Calculations on Cl occupying the oxygen site in underdense a-InGaZnO₄ (ρ = 4.75 g cm⁻³) (at an O site originally bonded to Ga at 1.88 Å, Zn at 2.01 Å, In at 2.26 Å, In at 2.45 Å) with HSE06 (relaxed in HSE06) (remark: a learned potential made the glass; not checked against measurements; one site in one model) yield a reaction energy of filling the O vacancy (negative if favourable) (from ½Cl2, charge 0 when empty and +1 when filled, Fermi level at the conduction band minimum) of -1.96 eV and a reaction energy of filling the O vacancy (negative if favourable) (from ½Cl2, charge +2 when empty and +1 when filled, Fermi level at the conduction band minimum) of -2.14 eV. Calculations on the gas-phase dissociation GaMe3(PH3) → GaMe2(PH3) + CH3 with PBE0-D3(BJ)//ωB97X-D3(BJ) (remark: not checked against measurements) yield a bond dissociation energy at 0 K of 3.09 eV. With PBEsol + Boltzmann transport with a constant mean free path, we obtain for Hf₃Te₂ (No. 139) (r2SCAN structure) (remark: the same calculation in r2SCAN missed its lab check; without dispersion, so weakly bound layers or chains may lie too far apart; so anisotropic that a polycrystal's value can lie far from the mean) an apparent carrier density from the size of the mean Hall coefficient at 295 K of 2.64 ×10²² cm⁻³ and a Hall mobility at 295 K per nm of mean free path of 0.867 cm²/(V s). Calculations on nickel diantimonide (No. 58) (r2SCAN structure, axes c < a < b) with HSE06 + Boltzmann transport with a constant relaxation time (remark: the same calculation in r2SCAN missed its lab check on Hall coefficients for a constant mean free path; the mean Hall coefficient's sign depends on the scattering that is assumed) yield an ordinary weak-field Hall coefficient at 295 K (negative if electron-like) (field along a) of 1.42 ×10⁻¹⁰ m³/C, an ordinary weak-field Hall coefficient at 295 K (negative if electron-like) (field along b) of 2.81 ×10⁻¹⁰ m³/C, an ordinary weak-field Hall coefficient at 295 K (negative if electron-like) (field along c) of -1.09 ×10⁻¹⁰ m³/C and an ordinary weak-field Hall coefficient at 295 K (negative if electron-like) (averaged over directions) of 1.05 ×10⁻¹⁰ m³/C. With rev-vdW-DF2, we obtain for the Ir_3 cluster on α-cristobalite SiO₂(101) with 4.9 Si-CH₃ groups per nm² (lowest form found, unreacted with the surface) (remark: the same calculation in r2SCAN+rVV10 missed its lab check; rests on an intact structure that is metastable against reacting with the surface) a binding energy per atom against isolated adatoms (positive if bound) of 3.12 eV, an energy to detach one atom as an isolated adatom of 4.50 eV, an energy per atom relative to the bulk metal of 4.13 eV and a binding energy per atom against free atoms (positive if bound) of 3.58 eV. Calculations on an isolated pair of neutral N and Au atoms (lowest electronic state found, head-on collision, by centre-of-mass energy) with scalar-relativistic MP2 (remark: not checked against measurements) yield a distance of closest approach (at 1 eV) of 1.499 Å, a distance of closest approach (at 3 eV) of 1.421 Å, a distance of closest approach (at 10 eV) of 1.279 Å, a distance of closest approach (at 30 eV) of 1.103 Å, a distance of closest approach (at 100 eV) of 0.879 Å and a distance of closest approach (at 300 eV) of 0.678 Å. With rev-vdW-DF2, we obtain for the surface step CH₂NC(CH₃)NC* + O* → CHNC(CH₃)NC* + OH* on the (111) face of iridium (remark: this method missed its lab check) an activation barrier from the separately adsorbed reactants of 0.99 eV. With PBEsol, we obtain for vacancy-compensated Sr-doped Pca2₁ Hf₀.₅Zr₀.₅O₂, Sr on 3.12% of cation sites and vacancies on 1.56% of O sites ((001) film at -2% biaxial strain, one quasi-random Zr16Hf15SrO63 cell, single domain, axis 1 the long one and 3 along the polarization as counted from fluorite) (remark: not checked against measurements) an elastic constant C11 of 419 GPa, an elastic constant C22 of 366 GPa, an elastic constant C33 of 388 GPa, an elastic constant C23 of 138 GPa, an elastic constant C13 of 138 GPa and an elastic constant C12 of 186 GPa. Calculations on the reaction RuCp2 → C10H9Ru* + H* (by C-H scission, with further changes of bonds; RuCp2 = bis(cyclopentadienyl)ruthenium) on clean C54-TiSi₂(001) (1.57 nm² cell) with RPBE//r²SCAN+rVV10 (remark: r2SCAN+rVV10 missed its lab check on barriers; a higher saddle may lie on the way; includes a rearrangement of the surface; other bonds change too; the adsorbed molecule has a nearly broken bond; the slab has a lower form) yield an activation barrier (from the adsorbed state) of 0.36 eV. Calculations on MoO₂Br on O/Mo(110) at an O precoverage of 10.7 atoms/nm² (1.12 nm² cell) with RPBE//rev-vdW-DF2 (remark: the same calculation in rev-vdW-DF2 missed its lab check on clean surfaces; the layer rearranges into a higher form than its reference, and a lower one may exist; an adsorbed state may be short-lived; the layer has a lower arrangement that the search missed) yield a change in adsorption energy from the clean surface (positive if weaker) of 1.65 eV. With PBEsol, we obtain for perovskite (SrTiO₃)_4 containing 1 Sr-site La and 1 Ti-site Al (lowest arrangement found, (001) film at +2% biaxial strain, space group P1, pseudocubic axes a ≤ b, single domain at 0 K and fixed strain) (remark: the same calculation in r2SCAN+rVV10 missed its lab check; a very soft mode makes the permittivity uncertain normal to the film; functionals disagree on how polar it is; for one orientation of the dopants; the cell is polar, so this may be a frozen ferroelectric's response; omits the quantum motion that keeps real SrTiO3 non-polar) a lowest principal static permittivity of 53.9, a middle principal static permittivity of 112 and a highest principal static permittivity of 129. Calculations on the *TaNCl₃ + *H → *TaNCl₂ + *HCl step over N-terminated ε-phase TaN(101̄1) with harmonic transition-state theory on r²SCAN+rVV10//rev-vdW-DF2 (remark: the same calculation in rev-vdW-DF2 missed its lab check on barriers; probably too high; only an estimate, as no saddle converged; a reactant or product has no intact minimum) yield a log10 of the forward rate constant in s⁻¹ (200 °C, per site at unit coverages) of -18.7, a log10 of the forward rate constant in s⁻¹ (300 °C, per site at unit coverages) of -12.8 and a log10 of the forward rate constant in s⁻¹ (400 °C, per site at unit coverages) of -8.6. Calculations on V_O in amorphous Ga-Zn-O (Ga:Zn = 2:1 at. ratio) (mean over 10 sites with 3 Ga around the O site) with HSE06 (remark: a learned potential made the glass; probably too shallow; leaves out levels buried in the valence band) yield a filled Kohn-Sham defect level relative to the conduction band minimum (charge 0) of -2.32 eV. With transition-state theory on optB88-vdW//r²SCAN+rVV10, we obtain for trimethylaluminium adsorbed on a full inhibitor layer of aniline (bound by aniline → C6H6N* + ½ H2; 1.9 per nm²) on bare Ru(0001) (1.57 nm² cell, gas at 10 Pa) (remark: not checked against measurements; with estimated vibrations) a log10 of the equilibrium fractional coverage by the intact molecule, ignoring reactions (250 °C) of -0.2. Calculations on an oxygen interstitial in corundum (aluminum(III) oxide) (net spin 1 μB at charge +1 and 0 μB at charge 0) with HSE06 (remark: the carrier changes its orbital on the way; from an extrapolated curve; such barriers missed their lab check, and real ones can be far lower) yield a classical capture barrier from the configuration-coordinate curves (hole capture at charge 0) of 0.03 eV. With B2GP-PLYP-D3(BJ)//ωB97X-D3(BJ), we obtain for the dissociative (e,2e) reaction of gas-phase PdO(OH) leading to neutral Pd(OH) and the O⁺ ion (remark: not checked against measurements) a thermochemical threshold energy at 0 K of 16.18 eV. Calculations on an isolated system of one neutral oxygen atom and one neutral cesium atom (lowest electronic state found, relative to the separate atoms) with scalar-relativistic Hartree-Fock (remark: not checked against measurements) yield an interaction energy (0.2 Å apart) of 8003.5 eV, an interaction energy (0.25 Å apart) of 4934.1 eV, an interaction energy (0.3 Å apart) of 3263.6 eV, an interaction energy (0.35 Å apart) of 2279.8 eV, an interaction energy (0.4 Å apart) of 1636.4 eV and an interaction energy (0.45 Å apart) of 1189.4 eV. Calculations on an In atom (bonded to 5 O; 2.99 Å from the defect) at interstitial H (charge -1; as H on metal; nearest metals Ga at 1.8 Å, In at 1.8 Å, Zn at 2.9 Å, In at 3.0 Å and In at 3.3 Å) in amorphous indium gallium zinc oxide with an atomic ratio of In:Ga:Zn = 3:1:2 with r²SCAN (remark: such values missed their lab check, which had only other elements; a learned potential made the glass; usually not the lowest form at this charge) yield a quadrupole coupling C_Q of ¹¹⁵In of -281 MHz and a field-gradient asymmetry η of 0.43. Calculations on gold incorporated on the silicon sublattice in 4H-carborundum (in its lowest form at each charge) with DD-r²SCAN (remark: not checked against measurements) yield a lowest principal value of the elastic dipole (positive if it expands the crystal) (charge +1, Fermi level at the valence band top) of 8.1 eV, a middle principal value of the elastic dipole (positive if it expands the crystal) (charge +1, Fermi level at the valence band top) of 12.3 eV and a highest principal value of the elastic dipole (positive if it expands the crystal) (charge +1, Fermi level at the valence band top) of 15.8 eV. Calculations on the gas-phase dissociative ionization e⁻ + Cr(CO)3 → Cr(CO)2 + CO⁺ + 2 e⁻ with CCSD(T)//ωB97X-D3(BJ) (remark: not checked against measurements; a ground state's spin is unsure) yield a thermochemical threshold energy at 0 K of 15.36 eV. Calculations on Ti on Hf's site next to interstitial N in monoclinic HfO2 (P21/c) (in its lowest form at each charge) with r²SCAN (remark: not checked against measurements) yield a transition level above valence band (+1/-1) of 1.88 eV, a pressure coefficient of the transition level's height above the valence band (+1/-1) of 25 meV/GPa and a pressure coefficient of the transition level's depth below the conduction band (+1/-1) of -20 meV/GPa. With r²SCAN+rVV10//rev-vdW-DF2, we obtain for N(CH₃)₂* on Al-terminated θ-CuAl₂(001) (1.46 nm² cell) (remark: not checked against measurements; the surface itself rearranges; may be far too high, as forms that rebuild the surface were set aside) a mean formation energy per adsorbate (6.8 per nm², against CH4(g), NH3(g) and H2(g)) of 1.88 eV. Calculations on NO adlayer on the Hf/N-terminated HfN(100) surface (1.03 nm² cell) with rev-vdW-DF2 yield a work function (3.9 per nm²) of 5.74 eV, a mean Bader charge per adsorbate (3.9 per nm²) of -1.21 e, a work function (4.9 per nm²) of 6.00 eV and a mean Bader charge per adsorbate (4.9 per nm²) of -1.11 e. With ωB97M-V//ωB97X-D3(BJ), we obtain for gaseous Si2F6 (name: hexafluorodisilane) (remark: not checked against measurements) an anion vertical detachment energy of 2.27 eV.